When adsorbed acetic acid on the bare (100) surface of copper (undissociated, 0.99 molecules/nm²) is calculated with r²SCAN+rVV10, the length of the shortest adsorbate-to-surface O-Cu bond is 2.06 Å, the largest change in C–O bond distance upon adsorption is -0.037 Å, the largest change in O–H bond distance upon adsorption is 0.025 Å and the largest change in d(C–C) from the free to the adsorbed molecule is -0.006 Å.